Computed values

interstitial C near the interface of amorphous HfO2 on amorphous In3GaZn2O8, 0.9 Å into the amorphous In3GaZn2O8 from interface 2, bonded to 3 O at charge +4, bonded to 1 In + 2 O at charge +2
functional: TASK
remark: one site in one model; shallow levels aren't counted; includes a wider rearrangement of the stack; its depth differs with its charge
most stable charge state over the full EF range of the a-In3GaZn2O8 bandgap: 4 e